DFT results

PET-OMat-S (machine-learned potential) gives rock-salt PbSe (under uniaxial strain of +3.6% in the [001] direction, other dimensions fixed) an E$_{strained}$ − E$_{unstrained}$ of 11.16 meV/atom and a tension-positive uniaxial stress of 3.110 GPa.